formula  space group  functional  magnetization M [Bohr magnetons per atom]
tetragonal SrScSb  P4/nmm  r²SCAN+rVV10  0.58